DFT results

| Crystal | Symmetry | Functional | Result |
|---|---|---|---|
| CuMg2InS4 | I-42m | r2SCAN+rVV10 | volumetric mass density 3.40 g/cm3; formation energy with respect to competing phases 44 meV/atom; cohesive energy 3.96 eV/atom |
| orthorhombic Al19Fe5Y3 | Cmcm, orthorhombic | DFT-r2SCAN | volumetric mass density 3.97 g/cm3; formation energy with respect to competing phases 84 meV/atom; cohesive energy 4.13 eV/atom; total DOS at the Fermi energy 0.46 per eV per atom |
| orthorhombic OsMo2B2 | Pnnm, orthorhombic | DFT-r2SCAN | volumetric mass density 12.09 g/cm3; formation energy with respect to competing phases 50 meV/atom; cohesive energy 6.72 eV/atom; total DOS at the Fermi energy 0.56 per eV per atom |
| monoclinic Y15MnO32 | Cm, monoclinic | DFT-r2SCAN | volumetric mass density 5.18 g/cm3; formation energy with respect to competing phases 57 meV/atom; cohesive energy 6.36 eV/atom |
| triclinic Mo3WSc17O36 | P1, triclinic | DFT-r2SCAN | volumetric mass density 4.67 g/cm3; formation energy with respect to competing phases 29 meV/atom; cohesive energy 6.84 eV/atom |
| Sr2MgBi2 | Cmc21 | r2SCAN+rVV10 | volumetric mass density 5.82 g/cm3; formation energy with respect to competing phases -34 meV/atom; cohesive energy 3.12 eV/atom |
| Hf3C2O | C2/m | r2SCAN+rVV10 | volumetric mass density 13.04 g/cm3; formation energy with respect to competing phases 38 meV/atom; cohesive energy 8.11 eV/atom; total DOS at the Fermi energy 0.24 per eV per atom |
| BaDy2Te4 | Pnma | DFT-r2SCAN | volumetric mass density 6.45 g/cm3; formation energy with respect to competing phases -32 meV/atom |
| CaInN | P4/nmm | DFT-r2SCAN | volumetric mass density 5.12 g/cm3; formation energy with respect to competing phases 63 meV/atom; cohesive energy 3.78 eV/atom; total DOS at the Fermi energy 0.12 per eV per atom |
| rhombohedral Sn2Zr5C3 | R-3m, rhombohedral | DFT-PBEsol | volumetric mass density 7.29 g/cm3; formation energy with respect to competing phases -2 meV/atom; total DOS at the Fermi energy 0.29 per eV per atom |
| tetragonal Mn4PbSr7Sb4O24 | I-4, tetragonal | DFT-r2SCAN | volumetric mass density 6.35 g/cm3; formation energy with respect to competing phases 9 meV/atom; cohesive energy 5.04 eV/atom |
| monoclinic Rh2Mg3Y4 | P2/m, monoclinic | DFT-r2SCAN | volumetric mass density 4.71 g/cm3; formation energy with respect to competing phases 23 meV/atom; cohesive energy 4.08 eV/atom; total DOS at the Fermi energy 0.75 per eV per atom |